Simulation summary

HSE run on monoclinic Mg2ZnCd3O6 in Cm (remark: doubtful: it includes the strain energy of another functional's geometry) finished: energy of mixing from MgZn2O3 and MgCd2O3 in the P3m1 structure = 10.23 meV/atom